Simulation summary

Task: estimate the band alignment in G0W0 (on r2SCAN's bands) result for the (100) surface of PrTaO4 (P21/c) (remark: about 1.0 eV more on a face of like energy; 4f levels left out).
Answer: G0W0 ionization potential of the most stable surface 7.19 eV and E_vac − E_CBM (G0W0, most stable face) 1.59 eV

Q: What does band alignment in G0W0 (on r2SCAN's bands) give for a (010) slab of Ag2CdSiS4 (Pc)?
A: The G0W0 ionization potential of the most stable surface is 7.07 eV and the EA (G0W0) is 4.34 eV.